BEEF-vdW predicts that a (1 1 0) slab of tetragonal Sc5SnBi4 (#87) (6.6-Å-thick slab) has a work function of 4.51 eV.
r2SCAN gives a (10-10) film of Sr2LaAg6 (t_film ≈ 14 Å, surface ∥ parent {11-20}_hex, Cd replacing the outermost Ag) a work function of 3.57 eV.
r2SCAN+rVV10 gives a sheet of monoclinic RhNbSe2Te2 (#6) (2-layer-thick film) (remark: doubtful) a work function of 5.15 eV.
BEEF-vdW predicts that the (010) surface of MgSc6Cu5 (Cmmm) (20.8 Å film) has a work function of 3.59 eV.
optB88-vdW gives a (0 1 0) slab of monoclinic Nb5V (#12) (20.4-Å-thick slab) a work function of 4.84 eV.
HSE06 gives the (11-20) surface of Hf4Sb2AsP (P-3m1) (9.5 Å film) a work function of 4.03 eV.
rVV10 gives a sheet of monoclinic TaSn3S6Se2 (#6) (1L) (remark: doubtful) a work function of 5.55 eV.
SCAN+rVV10 predicts that a (1 0 0) slab of tetragonal MgCo2B2 (#139) (6.9-Å-thick slab) has a work function of 4.55 eV.
r2SCAN gives a (0 0 1) slab of tetragonal TmAu2 (#139) (4.5-Å-thick slab) a work function of 4.32 eV.
r2SCAN gives a (10-10) slab of rhombohedral CaSnN2 (#166) (9.5-Å-thick slab) a work function of 4.73 eV.
r2SCAN gives a (001) film of RuNiSi (about 10 Å thick (on the ordered crystal's own axes), with Pd for the outermost Ni) a work function of 4.59 eV.
PBEsol predicts that a (0001) slab of hexagonal CuSe2 (#194) (9.7-Å-thick slab) has a work function of 5.95 eV.
PBEsol predicts that the (110) surface of Ca5Mg4Al (P4/mmm) (8.2 Å film) has a work function of 3.21 eV.
HSE06 predicts that a (1 0 0) slab of tetragonal Pt4Si (#129) (3.9-Å-thick slab) has a work function of 5.23 eV.
PBEsol predicts that the (10-11) surface of FeCo4 (P-3m1) (8.5 Å film) has a work function of 4.74 eV.
HSE03 predicts that a (0 0 1) slab of monoclinic Ni2Al5 (#15) (9.9-Å-thick slab) has a work function of 4.45 eV.